Calculated properties

pristine cobalt (0001) substrate, In atom (bonded to 3 Co of the surface) of reacted InCl3 (split into In (on Co) and 3 × Cl (on Co)), at a coverage of 1.19/nm² / r2SCAN on r2SCAN+rVV10 geometries (remark: other products may be lower) / net Bader charge of the indium atom in the ground state: 0.45 e / q_Bader(In) with the core hole (hole charge included): 0.48 e / site-resolved In spin moment in the electronic ground state: -0.11 Bohr magnetons / on-site spin magnetic moment μs of In (XPS final state, with core hole): -0.19 Bohr magnetons / Bader electrons gained by the adsorbate upon core-hole creation (overestimates the charge transfer): 0.97
titanium diboride (TiB2) (space group P6/mmm), substitutional indium impurity at the titanium site (InTi) / r2SCAN / In Bader charge: 1.25 e / local magnetic moment on In: 0 Bohr magnetons / trace of the relaxation volume tensor: 6.6 Å³ / shortest In-B interatomic distance: 2.44 Å / shortest In-Ti interatomic distance: 3.02 Å
wurtzite GaN (space group P63mc), In on Ga's site next to interstitial Be, charge +2, atom: In with 4 N at 2.09 to 2.21 Å, part of the defect / r2SCAN / net Bader charge on In in the ground state: 1.57 e
clean (110) surface of InP, In atom (in C2H6In; bonded to 2 C, and to P and In of the surface) of reacted InMe3 (split into C2H6In (on In and P) and CH3 (on P)), at a coverage of 0.68/nm² / r2SCAN on r2SCAN+rVV10 geometries (remark: other products may be lower) / net Bader charge of the indium atom in the ground state: 0.90 e / q_Bader(In) with the core hole (hole charge included): 1.04 e / Bader electrons gained by the adsorbate upon core-hole creation (overestimates the charge transfer): 0.63
rhodium aluminide (RhAl) (space group Pm-3m), vacancy-mediated migration of indium, occupying the Rh lattice site, associated with a missing Rh atom / r2SCAN / QB(In, TS) from Bader charge analysis: -0.47 e / magnetic moment of In at the transition state: 0 Bohr magnetons / V_rel (saddle point): 13.2 Å³ / minimum In-Al distance at the transition state: 2.69 Å / minimum In-Rh distance at the transition state: 2.85 Å
OH-terminated bixbyite In2O3(111) with a bridging OH density of 3.4 nm⁻², surface In atom (bonded to 4 O, and to 2 F of the adsorbate; 1.7 Å below the adsorbate-free surface's top heavy atom) beside reacted MoF6 (split into F5MoO (with O from the slab, on In) and F (on In)), at a coverage of 0.56/nm² / r2SCAN on r2SCAN+rVV10 geometries (remark: other products may be lower) / net Bader charge of the indium atom in the ground state: 1.99 e / q_Bader(In) with the core hole (hole charge included): 2.44 e
clean (110) surface of InAs, surface In atom (bonded to 3 As, and to F of the adsorbate; 0.4 Å below the adsorbate-free surface's top heavy atom) beside the adsorbed product of the step WF6 → WF5* + F*, at a coverage of 0.64/nm² / r2SCAN on r2SCAN+rVV10 geometries (remark: the product may have lower forms) / net Bader charge of the indium atom in the ground state: 1.11 e / q_Bader(In) with the core hole (hole charge included): 1.27 e
diamond-cubic Ge (space group Fd-3m), In on Ge's site next to In on Ge's site, at the measured lattice, charge 0, atom: In with 3 Ge at 2.54 to 2.55 Å and 1 In at 2.86 Å, part of the defect / r2SCAN / net Bader charge on In in the ground state: 0.31 e